{"formula": "fluorite-type PtAl2", "sg": "Fm-3m", "case": "-1% biaxial strain in the (001) plane", "xc": "MEAM (force field)", "wavenumber of the lowest-lying optical phonon at the Brillouin zone centre (negative if imaginary) [cm⁻¹]": -36.62}
{"formula": "mercury manganese sulfide HgMnS2", "sg": "No. 156", "xc": "MACE-MPA-0 (machine-learned potential)", "remark": "not the ground state", "wavenumber of the lowest-lying optical phonon at the Brillouin zone centre (negative if imaginary) [cm⁻¹]": 43.79}
{"formula": "Mg4HfSnO8", "sg": "P2/m", "xc": "MACE-MPA-0 (machine-learned potential)", "wavenumber of the lowest-lying optical phonon at the Brillouin zone centre (negative if imaginary) [cm⁻¹]": 81.41}
{"formula": "ordered Ga0.5Al0.5BP2", "sg": "No. 25", "xc": "rVV10", "wavenumber of the lowest-lying optical phonon at the Brillouin zone centre (negative if imaginary) [cm⁻¹]": -128.6}
{"formula": "Ba2YNbO6", "sg": "Fm-3m", "xc": "r²SCAN", "wavenumber of the lowest-lying optical phonon at the Brillouin zone centre (negative if imaginary) [cm⁻¹]": -78.39}
{"formula": "zinc-blende ZnS", "case": "biaxial ε∥ = -3.6%, (001) plane", "xc": "Stillinger-Weber (force field)", "wavenumber of the lowest-lying optical phonon at the Brillouin zone centre (negative if imaginary) [cm⁻¹]": 472.7}
{"formula": "wurtzite Si0.5Ge0.5", "sg": "No. 186", "case": "biaxial ε∥ = -1.2%, (11-20) plane", "xc": "Tersoff (force field)", "wavenumber of the lowest-lying optical phonon at the Brillouin zone centre (negative if imaginary) [cm⁻¹]": 123.7}
{"formula": "CSi3", "sg": "No. 115", "xc": "LDA", "wavenumber of the lowest-lying optical phonon at the Brillouin zone centre (negative if imaginary) [cm⁻¹]": 191.6}